Simulation summary

With ωB97M-V//r²SCAN+rVV10, we obtain for the reaction O-H* + HfCl4 → O-HfCl3* + HCl at a full inhibitor layer of acetic acid (bound by AcOH + OH* → C2H3O2* + H2O; 3.4 per nm²), less one molecule per cell, on amorphous SiO₂ with 4.1×10¹⁴ OH/cm² (1.45 nm² supercell) (remark: not checked against measurements; one patch of a glass that a learned potential made; the slab has a lower form) a transition-state energy (relative to the separated reactants) of -0.51 eV, an activation barrier (from the adsorbed state) of 0.83 eV, a shift of the transition-state energy by the inhibitor (inhibited less uninhibited surface, each at its best site) of 0.20 eV, a reaction energy (from the separated reactants to the adsorbed products) of -0.86 eV and a reaction energy (from the separated reactants to the separated products) of -0.57 eV.
Calculations on H_O in m-hafnia (O site with CN = 3, net defect charge +1 e) with DFT-HSE06 yield a distance from H to O (the nearest O) of 2.42 Å, a stretching force constant between H and O (the nearest O) of 2.1 eV/Å², a distance from H to O (the 2nd nearest O) of 2.46 Å and a stretching force constant between H and O (the 2nd nearest O) of 2.1 eV/Å².
Calculations on the elementary step CH₃CHCHC* + * → CH₂CHCHC* + H* on RuAl(100) with Al termination with harmonic transition-state theory on RPBE//rev-vdW-DF2 (remark: the barrier may be too low, as DFT didn't follow the whole path) yield a log10 of the forward rate constant in s⁻¹ (200 °C) of -0.2, a log10 of the forward rate constant in s⁻¹ (300 °C) of 2.1, a log10 of the forward rate constant in s⁻¹ (400 °C) of 3.7 and a log10 of the backward rate constant in s⁻¹ (300 °C, per site at unit coverages) of 4.6.
With ωB97M-V//ωB97X-D3(BJ), we obtain for the gas-phase dissociative ionization e⁻ + Ge(hmds) → Ge⁺ + hmds + 2 e⁻ (hmds: bis(trimethylsilyl)amido) (remark: not checked against measurements) a thermochemical threshold energy at 0 K of 11.39 eV.
With a collision-limit estimate on CCSD(T)//PBE0-D3(BJ), we obtain for the gas-phase reaction CrO2(OEt)2 → CrO2(OEt) + OEt (remark: not checked against measurements) a log10 of an upper bound on the high-pressure rate constant in s⁻¹ (200 °C) of -13.8, a log10 of an upper bound on the high-pressure rate constant in s⁻¹ (300 °C) of -7.7 and a log10 of an upper bound on the high-pressure rate constant in s⁻¹ (400 °C) of -3.5.
With ωB97M-V//r²SCAN+rVV10, we obtain for HCl adsorbed on OH/H₂O-terminated AlN(0001), 3 OH and 1 H₂O per 4 top Al atoms (coverage 1.00 per nm², reacted: split into Cl (unbound) and H (on O), 1 Cl-H bond opened) (remark: not checked against measurements; the slab has an unscreened polarization field; the surface is metastable, as it has a lower form; other products may be lower) a reactive adsorption energy from the gas (negative if exothermic) of -0.77 eV.
Calculations on the Ruddlesden-Popper phase Sr₂TiO₄ ((001) film clamped to the lattice of SrVO3, space group I4/mmm, the ideal Ruddlesden-Popper cell's axes a ≤ b, single domain at 0 K and fixed strain) with DFT (LDA) (remark: the same calculation in r2SCAN+rVV10 missed its lab check) yield a permittivity between fields of ±1 MV/cm (normal to the film) of 20.7, a polarization induced by 1 MV/cm (normal to the film) of 1.74 μC/cm² and an energy density stored at 1 MV/cm (normal to the film) of 0.87 J/cm³.
With r²SCAN with a full core hole, we obtain for an O atom (neighbours Zn at 1.97 Å (which has 5 O), Zn at 2.02 Å (4 O), In at 2.15 Å (5 O), In at 2.23 Å (6 O)) in reduced-density amorphous InGaZnO₄ (ρ = 4.75 g cm⁻³) (defect-free, melt-quenched sample 2, broadened by 1 eV, energy scale aligned to the experimental peak of ZnO) (remark: not checked against measurements; a learned potential made the glass) a peak cross-section of the O K-edge absorption (1st of 2 peaks) of 0.90 Mb and a peak cross-section of the O K-edge absorption (2nd of 2 peaks) of 0.76 Mb.
Calculations on an N atom (in F4H3MoN2; bonded to H, N and Mo) of the adsorbed product of the step N-MoF5* + N2H4 → N-MoF4(NHNH2)* + HF (earlier: MoF6 binds at N-H and loses F as HF) on (0001) surface of β-Si₃N₄ with NH₂ and NH coverages of 6.0 and 6.0 nm⁻² (surface coverage 0.67 nm⁻²) with PBEsol ΔSCF on r²SCAN+rVV10 geometries (remark: its lab check passed, but had no case like this; the product may have lower forms; less sure, as electrons probably drifted into a level that the hole pulls down) yield a core-level N 1s binding energy (from the vacuum level of the adsorbate-free surface, calibrated to one measured line) of 403.11 eV and a core-level N 1s binding-energy shift (relative to the substrate's own line) of 2.56 eV.
With LAK on r²SCAN geometries, we obtain for a Ga atom (bonded to 5 O at 1.88 to 2.02 Å) in amorphous Ga-Zn oxide (Ga:Zn = 1:1) (defect-free, quenched sample 2) (remark: such values missed their lab check; a learned potential made the glass; the sign means little, as η is near 1) a quadrupole coupling C_Q of ⁷¹Ga of 12.6 MHz.
Calculations on an In atom (with a share of the trapped electrons; neighbours O at 2.11, 2.16, 2.25 and 2.41 Å; nearest metal In at 2.87 Å; 3.38 Å from the defect) at interstitial H (charge -1; as a hydroxyl; nearest metals Zn at 2.6 Å, In at 2.8 Å, In at 2.9 Å, In at 3.1 Å and In at 3.1 Å) in amorphous In-Ga-Zn-O (In:Ga:Zn = 5:1:3) with DFT-r2SCAN (remark: not checked against measurements; a learned potential made the glass; metals trap two of the electrons, and in HSE06 such forms are almost never as stable as charge +1; includes a lasting rearrangement of the glass; without the cell's charged background, about 0.2 eV higher per unit of positive charge; with the core hole its sign may differ) yield an initial-state In 1s binding-energy shift (relative to its element's mean in the defect-free film) of 0.30 eV and an initial-state In 1s binding-energy shift (relative to the same atom without the defect) of 0.19 eV.
Calculations on the gas-phase reaction SnF2Cl2 → SnF2Cl + Cl with a collision-limit estimate on CCSD(T)//PBE0-D3(BJ) (remark: not checked against measurements) yield a log10 of an upper bound on the high-pressure rate constant in s⁻¹ (200 °C) of -21.3, a log10 of an upper bound on the high-pressure rate constant in s⁻¹ (300 °C) of -14.6 and a log10 of an upper bound on the high-pressure rate constant in s⁻¹ (400 °C) of -9.8.
With r²SCAN+rVV10//rev-vdW-DF2, we obtain for the reaction of surface-bound NH₃ with one bromine adatom to yield NH₂ and HBr, both adsorbed, on the Si-terminated (210) face of TiSi (b axis shortest, a axis longest) (remark: the same calculation in rev-vdW-DF2 missed its lab check) an activation barrier from the separately adsorbed reactants of 1.90 eV.
Calculations on the gas-phase dissociation SiH3(CH2SiMe3) → SiH2(CH2SiMe3) + H with r²SCAN-D4//ωB97X-D3(BJ) (remark: not checked against measurements) yield a bond dissociation energy at 0 K of 3.69 eV.
With r²SCAN+rVV10//rev-vdW-DF2, we obtain for the reaction cyclo[C(CH2CH3)CH(O)CHCHCHCH]* → cyclo[C(CH2CH2)CH(O)CHCHCHCH]* + H* on Ru(10-15) (remark: the same calculation in rev-vdW-DF2 missed its lab check) an activation barrier from the adsorbed reactant of 0.45 eV.
With harmonic transition-state theory on RPBE//rev-vdW-DF2, we obtain for the reaction CCCC(C)O* → CCCCC* + O* on Al-terminated θ-CuAl2(001) (remark: the surface itself rearranges) a log10 of the forward rate constant in s⁻¹ (200 °C) of 5.5, a log10 of the forward rate constant in s⁻¹ (300 °C) of 6.9, a log10 of the forward rate constant in s⁻¹ (400 °C) of 7.8 and a log10 of the backward rate constant in s⁻¹ (300 °C, per site at unit coverages) of -6.5.